Calculated properties

the gas-phase dissociation GeF4(PMe3) → GeF3(PMe3) + F; r2SCAN-D4//ωB97X-D3(BJ) (remark: not checked against measurements); BDE at 0 K: 5.13 eV
amorphous multicomponent oxide with In, Ga and Zn cations in a mole ratio of 3:1:1, In atom (with a share of the trapped electrons; neighbours O at 2.13, 2.14, 2.18 and 2.22 Å; nearest metal In at 3.24 Å; 1.91 Å from the defect) at an O vacancy (charge 0; the missing O was bonded to 3 In; nearest metals In at 1.9 Å, In at 1.9 Å, In at 2.0 Å, Ga at 3.5 Å and In at 3.8 Å); r2SCAN ΔSCF (remark: not checked against measurements; a learned potential made the glass); In 3d XPS binding energy shift vs. the mean over In atoms in the defect-free film: 0.06 eV
amorphous Ga-Zn-O with Ga:Zn = 1:2, Zn atom (bonded to 4 O; 3.15 Å from the defect) at an O vacancy (charge 0; the missing O was bonded to 1 Ga and 3 Zn; nearest metals Zn at 1.5 Å, Ga at 1.7 Å, Zn at 2.0 Å, Zn at 3.1 Å and Zn at 3.2 Å); HSE06 on r2SCAN geometries (remark: such values missed their lab check; a learned potential made the glass); ⁶⁷Zn quadrupole coupling constant (C_Q): -26.4 MHz
ABC-type thermal ALD of Ir on Ir(111) (A = IrH(CO)4, B = O2, C = CH3OH), doses: 10 Pa for 2 s then 100 Pa for 10 s then 100 Pa for 10 s, with 5 s purges; a mean-field microkinetic model on r2SCAN+rVV10//rev-vdW-DF2 (worse than guessing on published processes) (remark: this model missed its lab check; the model has no sink for the precursor's carbon, so any that stays limits growth; no sign that the precursor is stable); upper temperature limit of the ALD window (scanned from 50 to 400 °C): 100 °C
m-ZrO2, H in an interstitial position, charge -1; DFT (r2SCAN) (remark: such values missed their lab check, which had only other elements); ΔEB(Zr 3d) relative to the perfect crystal (initial state, mean of 2 atoms 2.0 Å from the defect centre): -0.33 eV; initial-state chemical shift of the zirconium 3d binding energy for one atom 2.4 Å from the centre of the defect, referenced to the perfect lattice: -0.16 eV; initial-state chemical shift of the zirconium 3d binding energy for one atom 3.1 Å from the centre of the defect, referenced to the perfect lattice: -0.17 eV; ΔEB(Zr 3d) relative to the perfect crystal (initial state, mean of 2 atoms 3.2 Å from the defect centre): -0.12 eV; initial-state chemical shift of the zirconium 3d binding energy for one atom 4.1 Å from the centre of the defect, referenced to the perfect lattice: -0.39 eV; initial-state chemical shift of the zirconium 3d binding energy for one atom 4.2 Å from the centre of the defect, referenced to the perfect lattice: -0.29 eV
amorphous Si3N4 film surface with NH2 and NH site densities of 4.3 and 4.3 nm⁻², respectively, reaction N-H* + HfCp(NMe2)3 → N-Hf(C5H5)(NMe2)2* + HNMe2 (HfCp(NMe2)3 = (cyclopentadienyl)tris(dimethylamido)hafnium) at a full inhibitor layer of 2,2,6,6-tetramethyl-3,5-heptanedione (enol) (bound by Hthd + NH2* → C11H19O2* + NH3; 1.7 per nm²), less one molecule per cell,, 1.16 nm² cell, gas at 10 Pa; transition-state theory on HSE06-D3(BJ)//r2SCAN+rVV10 (remark: not checked against measurements; its edge-sharing tetrahedra may be unusually reactive; one patch of a glass that a learned potential made; the reference layer relaxed to a lower form; the slab has a lower form; with estimated vibrations); log10 of the net turnover frequency in s⁻¹ at 150 °C, neglecting competing reactions: -5.1; log10 of the net turnover frequency in s⁻¹ at 250 °C, neglecting competing reactions: -5.1; log10 of the net turnover frequency in s⁻¹ at 350 °C, neglecting competing reactions: -5.0
amorphous La2O3 with one added Li atom, Fermi level at mid-gap; DD-PBE0 on r2SCAN geometries (remark: not checked against measurements; a learned potential made the glass); thermodynamically stable charge state: 1 e
arsenic–osmium neutral-atom pair in isolation, lowest electronic state found, relative to the separate atoms; scalar-relativistic PBE0 (remark: not checked against measurements); pair potential V(r) at r = 0.35 Å: 8604.8 eV; pair potential V(r) at r = 0.4 Å: 5871.6 eV; pair potential V(r) at r = 0.45 Å: 4139.0 eV; pair potential V(r) at r = 0.5 Å: 2968.9 eV; pair potential V(r) at r = 0.6 Å: 1550.6 eV; pair potential V(r) at r = 0.7 Å: 857.7 eV